compound & symmetry & case & theory & remark & result \\
\hline
tetragonal PbSi$_{9}$ & I$\bar{4}$, #82 & [110], [001] shear strain component = +5.4% & GLLB-SC & - & directionally averaged hole effective mass (harmonic mean) 0.238 m0 \\
CuAu-ordered Ga$_{0.5}$Al$_{0.5}$N & - & - & DFT-PBE & - & volume 11.2 Å³/atom \\
VMoZn6 & P4/mmm & +2.4% biaxial strain in the (100) plane, other dimensions held & DFT-PBE & - & electronic DOS in a window of about ±0.2 eV centered on the Fermi energy 0.332 states/eV per atom \\
orthorhombic Al$_{2}$TaSc & Pmn2$_{1}$, #31 & under biaxial strain of +1% in the (001) plane & DFT-PBE & - & electronic DOS in a window of about ±0.2 eV centered on the Fermi energy 0.621 states/eV per atom \\
trigonal ordered Ge$_{0.5}$Si$_{0.5}$C & P3m1, #156 & - & HSE06@PBE & - & calculated direct band gap 4.838 eV \\
hexagonal Co$_{3}$Nb$_{3}$Ge$_{2}$Si & P$\bar{6}$2m, #189 & under biaxial strain of -1% in the (10$\bar{1}$0) plane & DFT-PBEsol & - & calculated energy gap 0.00 eV \\
tetragonal Al$_{2}$CuIr & P4/mmm, #123 & - & PET-OMat-S (machine-learned potential) & without LO-TO splitting & highest phonon wavenumber at q = 0 (without LO–TO splitting) 370 1/cm \\
rhombohedral ordered CdS$_{0.5}$Se$_{0.5}$ & R3m, #160 & - & SevenNet-0 (machine-learned potential) & - & Voigt–Reuss–Hill shear modulus 14.13 GPa; E$_{VRH}$ 38.54 GPa; elastic stiffness coefficient c$_{11}$ 69.83 GPa; elastic stiffness coefficient c$_{12}$ 37.12 GPa; elastic stiffness coefficient c$_{13}$ 34.33 GPa; elastic stiffness coefficient c$_{33}$ 73.77 GPa \\